{"compound": "Bi2NiS5", "space_group": "P2/m", "method": "r²SCAN+rVV10", "atomic volume [A^3/atom]": 23.0}
{"compound": "Fe3Sc2GaO9", "space_group": "P-3c1, no. 165", "method": "r²SCAN+U", "atomic volume [A^3/atom]": 10.9}
{"compound": "NiIn2Sn3", "space_group": "I4cm", "system": "no spin", "method": "r²SCAN+rVV10", "ΔE_f [eV atom⁻¹]": 0.04}
{"compound": "bismuth", "space_group": "R-3c, no. 167", "method": "DFT-PBEsol", "ΔE_f [eV atom⁻¹]": 0.04}
{"compound": "BaCa2O3", "space_group": "Pmma, no. 51", "method": "DFT-r2SCAN", "ΔE_f [eV atom⁻¹]": -2.97}
{"compound": "Fe2Co3Si", "space_group": "P-3m1, no. 164", "method": "DFT-r2SCAN", "ρ_calc [g/cm3]": 7.85, "decomposition energy (negative if stable) [meV atom⁻¹]": 15, "atomisation energy per atom [eV atom⁻¹]": 5.03, "total DOS at the Fermi energy [per eV per atom]": 0.22}
{"compound": "CuPtS2", "space_group": "P2/m", "method": "r²SCAN+rVV10", "ΔE_f [eV atom⁻¹]": -0.33}
{"compound": "BiSbS3", "space_group": "Pnma, no. 62", "method": "HSE06, with r²SCAN's spin-orbit correction", "calculated energy gap of the cell's light-absorbing material [eV]": 1.31}
{"compound": "BiScSe3", "space_group": "Pnma, no. 62", "method": "r²SCAN+rVV10", "atomic volume [A^3/atom]": 26.6}
{"compound": "Ag3Sn2Te5", "space_group": "R-3m", "method": "r²SCAN+rVV10", "atomic volume [A^3/atom]": 26.6}
{"compound": "MgSb2SiTe6", "space_group": "P-1", "method": "r²SCAN+rVV10", "net spin moment [μB/atom]": 0.00}
{"compound": "BaRh2SiS6", "space_group": "C2/m", "method": "DFT-r2SCAN", "net spin moment [μB/atom]": 0.00}
{"compound": "La2NiO5", "space_group": "P21, no. 4", "method": "r²SCAN+U", "ΔE_f [eV atom⁻¹]": -2.70}
{"compound": "Fr2SrCdAt6", "space_group": "I4/m, no. 87", "system": "(211)-oriented surface", "method": "r²SCAN+rVV10", "surface energy σ [J/m2]": 0.25}
{"compound": "MnIr4Ga3", "space_group": "R-3m", "method": "DFT-r2SCAN", "remark": "the magnetic order is undecided", "net spin moment [μB/atom]": 0.00}
{"compound": "ZrAu2Al2", "space_group": "F-43m, no. 216", "method": "DFT-r2SCAN", "ΔE_f [eV atom⁻¹]": -0.55}